Computed values

crystal  symmetry  case  functional  remark  result
hexagonal zirconium monoxide  -  +3.6% shear strain between [0001] and [1-100]  HSE06  -  calculated bandgap energy 0.00 eV
AgAlGeO4  I-4  -  PBEsol  -  lowest q = 0 optical phonon frequency ν_opt (minus sign if imaginary) 64.67 cm-1; average ε∞ 3.383; n∞ (orientational average) 1.839; birefringence Δn (ne − no) -0.001
MgLa2Al  P4/mmm  -  MACE-MPA-0 (machine-learned potential)  -  V/N 29.1 Å3/atom
CuAl6  C2/m  -  BEEF-vdW  -  density of states within about 0.2 eV of the Fermi energy 0.389 states/eV per atom
GdPd2In  Fm-3m  +2% biaxial strain in the (001) plane  HSE06  -  magnetization M 1.83 μB/atom
Hf2CCd  R3m  -  MACE-MPA-0 (machine-learned potential)  -  ΔHf -0.60 eV atom⁻¹
CsRbSrTe2O8  R3m  -  PBEsol  -  me* 0.47 m₀
Mg3Cu2In  P4/mmm  -  PET-OMAD-S (machine-learned potential)  -  lowest q = 0 optical phonon frequency ν_opt (minus sign if imaginary) 64.35 cm-1
Cd2SnPbBi4  I-4  -  HSE06  -  V/N 38.9 Å3/atom
ZnCd3SSe2Te  Cm  +3% uniaxial strain along [010]  PBEsol  without LO-TO splitting  top zone-centre optical mode 266 cm-1
Lu3BiSb2O6  C2/m  -  r2SCAN  doubtful: the k-mesh, or the interpolation on it, may be too coarse  unit-cell parameter a 5.878 Å; b-axis length 10.27 Å
MnFe2Ni  I4/mmm  +2% biaxial strain in the (001) plane, other dimensions held  LDA  doubtful  density of states within about 0.2 eV of the Fermi energy 1.156 states/eV per atom; average Fermi velocity 2.296 10⁵ m/s; spin polarization P close to the Fermi level -27.89 %; maximum local spin moment 2.014 μB
Hf4CO3  Pm-3m  -  HSE06  -  density of states within about 0.2 eV of the Fermi energy 0.341 states/eV per atom; VRH shear modulus G 84.57 GPa; Young's modulus (Voigt–Reuss–Hill average) 226.1 GPa; C11 514.3 GPa; C12 88.70 GPa; C44 40.40 GPa
Bi2S3  R-3c  +1.6% uniaxial strain along [0001]  r2SCAN  -  E_strained − E_unstrained 0.625 meV/atom; σ (uniaxial, tension positive) 0.461 GPa
InNbCu4  F-43m  -  r2SCAN  doubtful  density of states within about 0.2 eV of the Fermi energy 0.505 states/eV per atom; maximum local spin moment 1.413 μB
CaCu2SiAs  I4mm  -  HSE06  -  calculated bandgap energy 0.00 eV
Cu7In  Fm-3m  -  PET-MAD-S 1.6 (machine-learned potential)  -  V/N 12.7 Å3/atom
TiNbNi2Zn2  P-3m1  -  HSEsol+SOC  -  calculated bandgap energy 0.00 eV
Li3TbBi2  P-3m1  -  PET-OMat-S (machine-learned potential)  without LO-TO splitting  top zone-centre optical mode 357 cm-1
GaAl2Sb3  C222  -  PBEsol  -  calculated lowest direct bandgap 0.720 eV
SrNiSi  P4/nmm  -1% biaxial strain in the (001) plane  HSE06  -  V/N 23.2 Å3/atom
Hf2WAl3  R-3m  +3% uniaxial strain along [0001], other dimensions held  HSE06  -  density of states within about 0.2 eV of the Fermi energy 0.468 states/eV per atom; E_strained − E_unstrained 13.79 meV/atom; σ (uniaxial, tension positive) 8.068 GPa
L12 ZrPt3  Pm-3m  +1.5% biaxial strain in the (001) plane, other dimensions held  HSE06  -  density of states within about 0.2 eV of the Fermi energy 0.103 states/eV per atom; E_strained − E_unstrained 11.84 meV/atom; mean biaxial stress (tension positive) 7.546 GPa
Ti3Cu2Zn  P4/mmm  -  LAK  -  magnetization M 0.42 μB/atom